Ti2Pt2SSe7 in P3m1, neutral Pt vacancy (site 2 of 2), 36-atom cell by mBEEF (remark: doubtful: the average over energy may be far from the value at the Fermi level itself, and can even change the other way) → density of states N(E) averaged over approximately E<sub>F</sub> ± 0.4 eV 0.329 states/eV per atom
LaCuIn3 in Fmm2 by PBEsol+SOC → density of states N(E) averaged over approximately E<sub>F</sub> ± 0.4 eV 0.354 states/eV per atom
HfNbCuSi<sub>2</sub> in #12 by SOGGA → density of states N(E) averaged over approximately E<sub>F</sub> ± 0.4 eV 0.292 states/eV per atom
K<sub>2</sub>AgCuF<sub>6</sub> in #139, neutral missing K atom, 30 atoms per supercell by PBEsol → density of states N(E) averaged over approximately E<sub>F</sub> ± 0.4 eV 0.320 states/eV per atom